First-principles data

[r2SCAN+rVV10] non-crystalline La2Si2O7, reaction La-O + HCl → La-Cl + H-O of one molecule with one La-O bond, product, typical 2.46 Å bond, attacked La [6 O], leaving O [1 Si, 2 La, 120° and 132° to the bond] (remark: a learned potential made the glass; other bonds change too; the molecule falls apart with no barrier): d(La–O) between the attacked and leaving atoms = 4.97 Å, distance of the molecule's chlorine atom from the attacked lanthanum atom = 3.01 Å, Cl(molecule)–H(transferred) distance = 2.13 Å, interatomic distance between the departing O and the migrating H = 0.97 Å